Calculated properties

Within ωB97M-V//ωB97X-D3(BJ), gaseous Mn(NH2)(CO)3 (name: amidotricarbonylmanganese) (remark: not checked against measurements; the double hybrid and the other functionals disagree) is found to have an adiabatic electron affinity of 1.42 eV and an anion vertical detachment energy of 1.79 eV.

Within r²SCAN, an O atom (bonded to 3 Ga; 3.29 Å from the defect) at an O vacancy (charge +2; the missing O was bonded to 2 Ga and 1 Zn; nearest metals Ga at 1.9 Å, Ga at 2.1 Å, Zn at 2.5 Å, Ga at 3.4 Å and Ga at 3.5 Å) in amorphous Ga-Zn oxide (Ga:Zn = 2:1) (remark: such values missed their lab check; a learned potential made the glass) is found to have a quadrupole coupling C_Q of ¹⁷O of 5.03 MHz and a field-gradient asymmetry η of 0.41.

the aqueous cleavage of the Ga-O bond of Ga(OH)2(H2O)-OGa(OH)2(H2O) (a cluster model of Ga2O3) by H3PO4 (3 further explicit waters, etchant at 1 mol/L, a path on which the metal first binds the new group) was studied in ωB97M-V/SMD//B3LYP-D4 (remark: this method missed its lab check; the metal has fewer neighbors than in many solids, so may react far more easily than its film; the metal may hold too few waters; ωB97M-V's barriers on metals are below measured ones; forms with a further bridge, which can be much lower, were left out), where its gas-phase electronic part of the Gibbs energy barrier at 25 °C equals 25.1 kJ/mol, its continuum solvation part of the Gibbs energy barrier at 25 °C equals 9.5 kJ/mol and its entropic (-TΔS) part of the Gibbs energy barrier at 25 °C equals 0.8 kJ/mol.

Within DFT-LDA, a bilayer of α-In₂Se₃-type In₂S₃, top layer fourfold side down and bottom layer fourfold side up, sliding from AcBbA BcCaB to AcBbA CaAbC stacking (biaxial strain of +2%, stacking sequence read from the bottom up, capital letters denote anions) (remark: the same calculation in r2SCAN+rVV10 missed its lab check; a layer's own planes slip at some shifts, so it may keep its form only by symmetry) is found to have a width of a shear domain wall (Frenkel-Kontorova model) of 3.12 nm.

Within DD-r²SCAN, the Sn_Si-V_Si complex in α-quartz silicon dioxide (N↑ − N↓ equivalent to 0 μB at q = -2 and 1 μB at q = -3) (remark: the same atoms are lower as another defect; a lower electronic state was found; it has rearranged away from the named sites; one charge is never the lowest (negative U); an unsure charge correction; one vibration describes it poorly; from an extrapolated curve; such values missed their lab check) is found to have a Huang Rhys factor (charge -3, from the geometry of charge -2) of 52.

A Co_Si center in 3C-carborundum (F4̄3m, no. 216) (μ_tot(q = 0) = 3 μB, μ_tot(q = -1) = 4 μB, q = 0 in a metastable atomic configuration) was studied in r²SCAN (remark: a lower electronic state was found; the spin is unsure; such values missed their lab check), where its relaxation energy (charge 0, from the geometry of charge -1) equals 0.27 eV, its Huang Rhys factor (charge 0, from the geometry of charge -1) equals 4.7, its effective phonon energy (charge 0, along the 0/-1 configuration coordinate) equals 47 meV, its relaxation energy (charge -1, from the geometry of charge 0) equals 0.37 eV, its Huang Rhys factor (charge -1, from the geometry of charge 0) equals 6.3 and its effective phonon energy (charge -1, along the 0/-1 configuration coordinate) equals 51 meV.

An O atom (bonded to 2 In and 2 Zn; 2.48 Å from the defect) at interstitial H (charge -1; as H on metal; nearest metals In at 1.8 Å, Zn at 1.9 Å, In at 2.8 Å, Zn at 2.9 Å and In at 2.9 Å) in amorphous In-Zn oxide (In:Zn = 5:1) was studied in r²SCAN (remark: not checked against measurements; a learned potential made the glass; usually not the lowest form at this charge; without the cell's charged background, about 0.2 eV higher per unit of positive charge; with the core hole its sign may differ), where its initial-state O 1s binding-energy shift (relative to its element's mean in the defect-free film) equals 0.43 eV and its initial-state O 1s binding-energy shift (relative to the same atom without the defect) equals -0.04 eV.

The band of the bend of CH bonded to two C and Co (mixed with the bend of CH bonded to two C; the highest in wavenumber of 3 such; 2 modes per cell) at the reacting site after the step aniline → NHPh* + H* (aniline dissociates at a bond to H) on bare Co(0001) (0.8 nm² cell) was studied in r²SCAN+rVV10 (remark: the product may have lower forms), where its share of the named motion in the band equals 32 %.

diffusion of the pair of substitutional Cl and a vacancy on Si sites along the (103)[010] symmetric tilt grain boundary in C11b MoSi2 was studied in GGA-PBEsol (remark: not checked against measurements), where its segregation energy from the same defect in bulk MoSi2 (negative if bound) equals -1.49 eV.

An Oᵢ center in titanium monocarbide (Fm3̄m, no. 225) (lowest-energy site, O kicks out C and occupies its site, O coordinated by 6 Ti and 1 C, host C displaced off-lattice, O referenced to gas-phase O₂) was studied in RPBE on rescaled r²SCAN geometries (remark: not checked against measurements), where its solution energy (without zero-point energy) equals -0.76 eV and its solution energy (with zero-point energy from r2SCAN) equals -0.73 eV.

Within HSE06 ΔSCF on r²SCAN+rVV10 geometries, an O atom (in C6O5W; bonded to C, and to Al of the surface; O-C 1.28 Å, O-surface Al 1.90 Å) of reacted W(CO)6 (split into C6O5W (on Al and N) and O (on Al)) on bare AlN (101̄0) substrate (surface concentration Γ = 1.08 nm⁻²) (remark: its lab check passed, but had no case like this; other products may be lower) is found to have a core-level O 1s binding energy (from the vacuum level of the adsorbate-free surface, calibrated to one measured line) of 536.87 eV.

Diffusion of the In_Ta-V_Ta complex in tantalum metal (Im3̄m, no. 229) (path: the lowest for long-range travel) was studied in r²SCAN, where its migration barrier equals 0.97 eV.